Calculated properties

Hf<sub>2</sub>AuAl<sub>3</sub> [R-3m], +1.2% biaxial strain in the (11-20) plane; MACE-MPA-0 (machine-learned potential); energy relative to the unstrained structure 4.618 meV/atom; half-trace of the in-plane stress tensor (compression negative) 3.446 GPa